Simulation summary

At the HSE06 level, Fe on Ga's site next to a vacancy of N in wurtzite GaN (space group P63mc) (charge +3, spin 5/2, about C3v symmetry, nucleus: Ga with 4 N at 1.93 to 2.08 Å, 4.41 Å from the atom with the most spin) (remark: the isotropic part lacks core polarization) shows a principal value of A(⁶⁹Ga) closest to zero of 7.03 MHz, an intermediate-magnitude principal value of the ⁶⁹Ga hyperfine tensor of 7.03 MHz and a largest-magnitude principal value of the ⁶⁹Ga hyperfine tensor of 13.2 MHz.